Simulation summary

- Ag2Al2STe3 [P1], P1 ordering, 42% unlike pairs: PBEsol average electron effective mass 0.14 m0
- Pt [Fm-3m], -2.4% strain applied along the [001] axis: PET-MAD-S 1.6 (machine-learned potential) strain-induced change in total energy 1.144 meV per atom, uniaxial stress σ (positive in tension) -0.972 GPa
- C3MoTaTi [P3m1], under uniaxial strain of -3% in the [0001] direction, other dimensions fixed: PBEsol calculated Eg 0.00 eV
- PbSeTeZn [P3m1]: r²SCAN cell volume per atom 33.4 A^3/atom